First-principles data

harmonic transition-state theory on RPBE//rev-vdW-DF2 run on the reaction Mo(PF2)2(PF3)* → Mo(PF2)(PF3)* + PF2* on Mo(110) (remark: further bonds break past the saddle) finished: log10 of the backward rate constant in s⁻¹ (300 °C, per site at unit coverages) = 5.4